First-principles data

Within PBEsol (partly with r2SCAN force constants) + T-matrix and Boltzmann transport, a Sn atom occupying an In lattice site (Sn$_{In}$) in InAs (charge +1, no free-carrier scattering, 1e20 defects/cm³) (remark: the same calculation in r2SCAN missed its lab check on dopants that give free carriers; the host's gap nearly or wholly closes in this functional) is found to have a lattice thermal conductivity at 300 K (with only the defect's mass change) of 20.8 W/(m K).

Within HSE06 (partly with r2SCAN force constants) + T-matrix and Boltzmann transport, a Mo atom occupying a Si lattice site (Mo$_{Si}$) in 4H-SiC (4H polytype, quasi-cubic (k) Si site, charge +2, no free-carrier scattering, 1e20 defects/cm³, averaged over directions) (remark: the same calculation in r2SCAN missed its lab check on dopants that give free carriers; the defect's scattering is probably a little low; from a small supercell, whose images affect the defect strongly) is found to have a lattice thermal conductivity at 300 K (with only the defect's force-constant change) of 301 W/(m K).

A Co atom occupying a B lattice site (Co$_{B}$) in cubic BAs (charge -1, 3 unpaired electrons, no free-carrier scattering) was studied in PBEsol (partly with r2SCAN force constants) + T-matrix and Boltzmann transport (remark: the same calculation in r2SCAN missed its lab check on dopants that give free carriers; leaves out scattering by the defect's spin or reorientation; from a small supercell, whose images affect the defect strongly), where its lattice thermal conductivity at 300 K (1e17 defects/cm³) equals 1230 W/(m K), its lattice thermal conductivity at 300 K (1e18 defects/cm³) equals 1070 W/(m K), its lattice thermal conductivity at 300 K (1e19 defects/cm³) equals 535 W/(m K), its lattice thermal conductivity at 300 K (1e20 defects/cm³) equals 162 W/(m K) and its lattice thermal conductivity at 300 K (1e21 defects/cm³) equals 56.0 W/(m K).

Within HSE06 (partly with r2SCAN force constants) + T-matrix and Boltzmann transport, the O interstitial (O$_{i}$) in GaN (neutral, averaged over directions) (remark: the same calculation in r2SCAN missed its lab check) is found to have a lattice thermal conductivity at 300 K (1e17 defects/cm³) of 238 W/(m K), a lattice thermal conductivity at 300 K (1e18 defects/cm³) of 229 W/(m K), a lattice thermal conductivity at 300 K (1e19 defects/cm³) of 186 W/(m K), a lattice thermal conductivity at 300 K (1e20 defects/cm³) of 93.5 W/(m K) and a lattice thermal conductivity at 300 K (1e21 defects/cm³) of 28.9 W/(m K).

A Be atom occupying an In lattice site (Be$_{In}$) in InP (charge -1, no free-carrier scattering, 1e20 defects/cm³) was studied in r2SCAN + T-matrix and Boltzmann transport (remark: this method missed its lab check on dopants that give free carriers), where its lattice thermal conductivity at 300 K (with only the defect's mass change) equals 33.2 W/(m K).

Within PBEsol (partly with r2SCAN force constants) + T-matrix and Boltzmann transport, a Ge atom occupying a B lattice site (Ge$_{B}$) in cubic BP (charge +1, no free-carrier scattering, 1e20 defects/cm³) (remark: the same calculation in r2SCAN missed its lab check on dopants that give free carriers; from a small supercell, whose images affect the defect strongly) is found to have a lattice thermal conductivity at 300 K (with only the defect's mass change) of 174 W/(m K) and a lattice thermal conductivity at 300 K (with only the defect's force-constant change) of 345 W/(m K).

The Fe interstitial (Fe$_{i}$) in AlAs (neutral, 2 unpaired electrons, 1e20 defects/cm³) was studied in HSE06 (partly with r2SCAN force constants) + T-matrix and Boltzmann transport (remark: the same calculation in r2SCAN missed its lab check; leaves out scattering by the defect's spin or reorientation), where its lattice thermal conductivity at 300 K (free paths limited by boundaries to 20 nm) equals 7.91 W/(m K), its lattice thermal conductivity at 300 K (free paths limited by boundaries to 100 nm) equals 18.4 W/(m K) and its lattice thermal conductivity at 300 K (free paths limited by boundaries to 1000 nm) equals 35.5 W/(m K).

Substitutional Br on the As site in zinc-blende GaAs (charge +2, no free-carrier scattering, 1e20 defects/cm³) was studied in r2SCAN + T-matrix and Boltzmann transport (remark: this method missed its lab check on dopants that give free carriers; the defect's scattering is probably a little low), where its lattice thermal conductivity at 300 K (free paths limited by boundaries to 20 nm) equals 5.57 W/(m K), its lattice thermal conductivity at 300 K (free paths limited by boundaries to 100 nm) equals 10.4 W/(m K) and its lattice thermal conductivity at 300 K (free paths limited by boundaries to 1000 nm) equals 17.2 W/(m K).